α-quartz SiO2(10-10) with 7.6 vicinal silanols per nm², etch step (*O)3SiF + HF(g) + NH3(g) → (*O)2SiF2 + *OH + NH3(g) (HF breaking the Si-O back bond, with NH3 as the proton's relay), supercell cross-section 1.31 nm² by HSE06-D3(BJ)//r²SCAN+rVV10 (remark: r2SCAN+rVV10 missed its lab check on barriers; a better way to the gas may need less; a higher saddle may lie on the way; a proton is already shared or passed in the adsorbed state; the reference surface relaxed to a lower form) -> overall barrier (largest rise from any state to a later one, desorption included) 2.21 eV
B diffusion into the Al-terminated γ-TiAl(110) surface, indices of the four-atom cell, 1.5 B atoms/nm², from its most stable site up to 2.15 Å deep to that 2.15 to 5 Å deep by RPBE on rescaled rev-vdW-DF2 geometries (remark: not checked against measurements; a whole plane shifted sideways, so it may depend on the slab's size) -> overall barrier (without zero-point energy) 2.20 eV
inward diffusion of H at the Si-terminated hexagonal MoSi2(10-11) surface, the most weakly bound atom of an adsorbed layer of 9.8 H atoms/nm² (7 per cell), with the others left on the surface, from its most stable site on the surface to that up to 2.15 Å deep by BEEF-vdW on rescaled rev-vdW-DF2 geometries (remark: not checked against measurements) -> overall barrier (without zero-point energy) 1.30 eV
2×1-reconstructed silicon (001) surface passivated with hydrogen, reaction GeH3(g) + H* → GeH4(g) (abstraction by a radical) at a surface Ge atom next to Ge, slab area 2.36 nm² per cell by HSE06-D3(BJ)//r²SCAN+rVV10 with a ωB97M-V cluster correction (remark: r2SCAN+rVV10 missed its lab check on barriers; no saddle was found) -> overall barrier (largest rise from any state to a later one, desorption included) 0.28 eV
hydroxylated monoclinic HfO2(-111) with 2.3 terminal and 2.3 bridging OH/nm², reaction O-H* + O-Hf(NMe2)3* → (O)2Hf(NMe2)2* + HNMe2 (later ligand exchange; following O-H* + Hf(NMe2)4 → O-Hf(NMe2)3* + HNMe2; the grafted Hf is bonded to two O of the surface), periodic surface cell, 1.31 nm² by HSE06-D3(BJ)//r²SCAN+rVV10 (remark: r2SCAN+rVV10 missed its lab check on barriers; the path ends above the lowest product, and the step's own rise may be far lower) -> overall barrier (largest rise from any state to a later one, desorption included) 1.84 eV
F-terminated wurtzite ZnO(10-10) with 11.9 F/nm², ligand transfer F* + CF3COOH → CF3COO* + HF, which hands CF3COO to a top Zn atom (originally bonded to 4 F and 1 O), 1.34 nm^2 surface supercell by HSE06-D3(BJ)//r²SCAN+rVV10 (remark: r2SCAN+rVV10 missed its lab check on barriers; a lower path may exist; the barrier may be largely the molecule's release from another site; the product has a lower form; the saddle may be that of another motion; the surface is metastable, as it has a lower form) -> overall barrier (largest rise from any state to a later one, desorption included) 0.83 eV
Pd(111) with 3.8 Cl/nm² on the terrace, etch step *PdCl + *Cl → PdCl2(g) (the Pd is an adatom, and takes Cl from the terrace), 1.05 nm^2 surface supercell by r²SCAN+rVV10 (remark: not checked against measurements; r2SCAN+rVV10's magnetism here may be an artefact; the open-shell product is less sure; the saddle may be that of another motion) -> overall barrier (largest rise from any state to a later one, desorption included) 3.98 eV
amorphous InGaZnO4 with 6.9 OH per nm², reaction O-Hf(C5H5)(NMe2)2* + H2O → O-Hf(C5H5)(NMe2)(OH)* + HNMe2 (co-reactant's ligand exchange; following O-H* + HfCp(NMe2)3 → O-Hf(C5H5)(NMe2)2* + HNMe2; the grafted Hf is bonded to two O of the surface), 1.16 nm² cell by HSE06-D3(BJ)//r²SCAN+rVV10 (remark: r2SCAN+rVV10 missed its lab check on barriers; a higher saddle may lie on the way; a lower path may exist; one patch of a glass that a learned potential made; the path ends above the lowest product, and the step's own rise may be far lower; the saddle may be that of another motion) -> overall barrier (largest rise from any state to a later one, desorption included) 1.71 eV
CuCl(110), ligand transfer Cl* + Al(CH3)3 → CH3* + AlCl(CH3)2, which hands CH3 to a top Cu atom (originally bonded to 3 Cl), 1.60 nm² cell by r²SCAN+rVV10 (remark: this method missed its lab check on barriers; a more strongly bound state lies off this path; no saddle was found; the product has a lower form; the whole slab distorted, so it may not be the real surface) -> overall barrier (largest rise from any state to a later one, desorption included) 1.42 eV
Si(100)-(2×1):OH,H (1 OH + 1 H per dimer, all OH on one side of the row), reaction O-H* + Zr(NMe2)4 → O-Zr(NMe2)3* + HNMe2 (first ligand exchange), slab area 1.18 nm² per cell by RPBE//r²SCAN+rVV10 (remark: r2SCAN+rVV10 missed its lab check on barriers; no saddle was found; other bonds change too; the barrier from the intact adsorbed state is unknown) -> overall barrier (largest rise from any state to a later one, desorption included) 0.13 eV
F/Ge(100)-(2×1) with F-Ge-Ge-F dimers, etch step (*Ge)GeF3 + HCl(g) → *GeH + GeClF3(g) (HCl breaking the last Ge-Ge back bond; once the site has reacted with 2 F2), supercell cross-section 1.28 nm² by rev-vdW-DF2//r²SCAN+rVV10 (remark: r2SCAN+rVV10 missed its lab check on barriers; a better way to the gas may need less; other bonds change too) -> overall barrier (largest rise from any state to a later one, desorption included) 1.48 eV
hydroxylated tetragonal SrTiO3(001), SrO-ended, with 3.3 OH that bridge two Sr and 3.3 lattice OH per nm², etch step *Sr + *OH + HF(g) + HF(g) → *Sr-F + HF(g) + H2O(g) (HF turning OH into H2O, with a second HF as the proton's relay, with its F going to Sr), 1.21 nm² cell by RPBE//r²SCAN+rVV10 (remark: not checked against measurements; a better way to the gas may need less; no saddle was found; other bonds change too; the surface is metastable, as it has a lower form) -> overall barrier (largest rise from any state to a later one, desorption included) 1.72 eV
β-Si3N4(0001) terminated with 6.0 NH2 and 6.0 NH groups per nm², reaction N-H* + ZrCl4 → N-ZrCl3* + HCl (first ligand exchange), periodic surface cell, 1.50 nm² by rev-vdW-DF2//r²SCAN+rVV10 (remark: r2SCAN+rVV10 missed its lab check on barriers; a higher saddle may lie on the way; other bonds change too; the path ends above the lowest product, and the step's own rise may be far lower) -> overall barrier (largest rise from any state to a later one, desorption included) 1.29 eV
migration of the F atom from a deeper site toward the Al-terminated (110) surface of Al3Ti, 1.4 F nm⁻², initial state: lowest-energy site 2.15–5 Å deep, final state: lowest-energy site ≤ 2.15 Å deep by RPBE on rescaled rev-vdW-DF2 geometries (remark: not checked against measurements) -> overall barrier (without zero-point energy) 0.01 eV
migration of the H atom deeper into PtSi at its Si-terminated (011) surface, lattice setting b < a < c, most weakly held atom of the H overlayer at 10.1 × 10¹⁴ atoms/cm² (8 per cell), the remaining atoms left on the surface, initial state the most stable site at depth ≤ 2.37 Å, final state the most stable site at depth 2.37–4.73 Å by rev-vdW-DF2 (remark: not checked against measurements) -> overall barrier (without zero-point energy) 0.38 eV, zero-point correction to the barrier 0.02 eV, rate prefactor (300 °C) 6.9e+12 s⁻¹
Re(0001) with 1.0 O/nm² on the terrace, etch step *Re + *O → ReO(g) (the Re is an adatom, and takes O from the terrace), 1.05 nm^2 surface supercell by rev-vdW-DF2//r²SCAN+rVV10 (remark: not checked against measurements; the open-shell product is less sure) -> overall barrier (largest rise from any state to a later one, desorption included) 7.23 eV
hydroxylated β-Ga2O3(010), with 5.8 terminal OH and 5.8 bridging OH per nm², reaction O-H* + Ga(NEt2)3 → O-Ga(NEt2)2* + HNEt2 (first ligand exchange), 1.37 nm² cell by rev-vdW-DF2//r²SCAN+rVV10 (remark: r2SCAN+rVV10 missed its lab check on barriers; other bonds change too; the path ends above the lowest product, and the step's own rise may be far lower) -> overall barrier (largest rise from any state to a later one, desorption included) 1.60 eV
Ge(001)-2x1:H, reaction CH3(g) + H* → CH4(g) (abstraction by a radical) at a surface Sn atom next to Ge, periodic surface cell, 2.56 nm² by HSE06-D3(BJ)//r²SCAN+rVV10 (remark: r2SCAN+rVV10 missed its lab check on barriers; no saddle was found; the barrier from the intact adsorbed state is unknown) -> overall barrier (largest rise from any state to a later one, desorption included) 0.18 eV
Pt(111) with 0.25 ML O in fcc hollow sites (2×2), etch step *Pt + *OH + HCl(g) → *Pt-Cl + H2O(g) (HCl turning OH into H2O; once the site has reacted with 1 HCl), 1.07 nm^2 surface supercell by rev-vdW-DF2//r²SCAN+rVV10 (remark: not checked against measurements; its electronic state is in doubt; no saddle was found; the barrier from the intact adsorbed state is unknown) -> overall barrier (largest rise from any state to a later one, desorption included) 0.71 eV
nitrogen ingress at the (100) face of copper, 5.1 nitrogen adatoms per square nanometer (3 per cell), all left on the surface but the most weakly bound, which moves from its best surface site to its best buried site no deeper than 2.15 Å by r²SCAN+rVV10 on rescaled rev-vdW-DF2 geometries (remark: not checked against measurements; metastable, as a structure with two adatoms bonded lies lower) -> overall barrier (without zero-point energy) 1.48 eV
(0001) surface of LaF3, ligand transfer F* + Ga(CH3)3 → CH3* + GaF(CH3)2, which hands CH3 to a top La atom (originally bonded to 9 F), 1.33 nm^2 surface supercell by RPBE//r²SCAN+rVV10 (remark: r2SCAN+rVV10 missed its lab check on barriers; a higher saddle may lie on the way; a lower path may exist; the ligand ends on another atom) -> overall barrier (largest rise from any state to a later one, desorption included) 1.86 eV
bare anatase TiO2(101), etch step *OH + *OH → *O + H2O(g) (H2O forming from OH and a neighbouring OH; once the site has reacted with 2 HBr), 1.16 nm² cell by rev-vdW-DF2//r²SCAN+rVV10 (remark: not checked against measurements; a higher saddle may lie on the way; includes a rearrangement after desorption; the initial surface may have a lower form) -> overall barrier (largest rise from any state to a later one, desorption included) 1.12 eV
migration of the H atom deeper into Mo3Si at its Si-terminated (110) surface, 10.3 hydrogen adatoms per square nanometer (7 per cell), all left on the surface but the most weakly bound, which moves from its best surface site to its best buried site no deeper than 2.15 Å by RPBE on rescaled rev-vdW-DF2 geometries (remark: not checked against measurements; a lower route may have been missed) -> overall barrier (without zero-point energy) 1.05 eV
outward diffusion of N at the ferromagnetic Ni(111) surface, the most weakly bound atom of an adsorbed layer of 4.2 N atoms/nm² (2 per cell), with the others left on the surface, from its most stable site 2.15 to 4.3 Å deep to that up to 2.15 Å deep by rev-vdW-DF2 (remark: not checked against measurements) -> overall barrier (without zero-point energy) 1.70 eV, zero-point correction to the barrier -0.01 eV, rate prefactor (300 °C) 7.2e+12 s⁻¹
bare α-Al2O3(1-102) slab, etch step *Al + *OH + HCl(g) → *Al-Cl + H2O(g) (HCl turning OH into H2O; once the site has reacted with 1 HCl), supercell cross-section 1.22 nm² by RPBE//r²SCAN+rVV10 (remark: not checked against measurements; a higher saddle may lie on the way; includes a rearrangement after desorption; the saddle covers only a later part of the step) -> overall barrier (largest rise from any state to a later one, desorption included) 0.88 eV
(100) surface of HfF4, ligand transfer F* + CCl4 → Cl* + CFCl3, which hands Cl to a top Hf atom (originally bonded to 6 F), 1.52 nm^2 surface supercell by rev-vdW-DF2//r²SCAN+rVV10 (remark: r2SCAN+rVV10 missed its lab check on barriers; a more strongly bound state lies off this path) -> overall barrier (largest rise from any state to a later one, desorption included) 0.45 eV
Nb(110) with 3.3 Cl per nm² on its terrace, etch step *NbCl3 + *Cl → NbCl4(g) (the Nb is an adatom, and takes Cl from the terrace), 1.23 nm² cell by rev-vdW-DF2//r²SCAN+rVV10 (remark: not checked against measurements; a higher saddle may lie on the way; the open-shell product is less sure; the saddle may be that of another motion) -> overall barrier (largest rise from any state to a later one, desorption included) 5.39 eV
amorphous-phase HfOF2, ligand transfer F* + SiCl2(CH3)2 → Cl* + SiFCl(CH3)2, which hands Cl to a top Hf atom (originally bonded to 6 F), 1.39 nm^2 surface supercell by HSE06-D3(BJ)//r²SCAN+rVV10 (remark: r2SCAN+rVV10 missed its lab check on barriers; a more strongly bound state lies off this path; one site of one small amorphous model; the barrier may be largely the molecule's release from another site) -> overall barrier (largest rise from any state to a later one, desorption included) 1.06 eV
Ru(0001) with 1.0 I/nm² on the terrace, etch step *RuI + *I → RuI2(g) (the Ru is an adatom, and takes I from the terrace), 1.01 nm^2 surface supercell by rev-vdW-DF2//r²SCAN+rVV10 (remark: not checked against measurements; its electronic state is in doubt; the initial surface has a lower form; the open-shell product is less sure) -> overall barrier (largest rise from any state to a later one, desorption included) 6.27 eV
RuAl(110) with 9.0 F per nm² on its terrace, etch step *RuF4 + *F → RuF5(g) (the Ru is an adatom, and takes F from the terrace), 1.00 nm^2 surface supercell by r²SCAN+rVV10 (remark: not checked against measurements; includes a rearrangement of the surface; its electronic state is in doubt; other bonds change too; r2SCAN+rVV10's magnetism here may be an artefact; the open-shell product is less sure) -> overall barrier (largest rise from any state to a later one, desorption included) 6.81 eV
inward diffusion of N at the Ti(0001) surface, 1.9 N atoms/nm², from its most stable site on the surface to that up to 2.15 Å deep by RPBE on rescaled rev-vdW-DF2 geometries (remark: the same calculation in rev-vdW-DF2 missed its lab check; magnetic, but relaxed without spin) -> overall barrier (without zero-point energy) 0.71 eV
outward diffusion of P at the Si/Ti-terminated Ti5Si3(0001) surface, 2.1 P atoms/nm², from its most stable site up to 2.15 Å deep to that on the surface by RPBE on rescaled rev-vdW-DF2 geometries (remark: not checked against measurements) -> overall barrier (without zero-point energy) 2.61 eV